Computed values

Crystal & Symmetry & Functional & Remark & Magnetic moment [Bohr magnetons per atom] \\
\hline
CaVC & P1 & DFT-r2SCAN & the magnetic order is undecided & 0.02 \\
Ir$_4$B & Cmcm & DFT-r2SCAN & - & 0.00 \\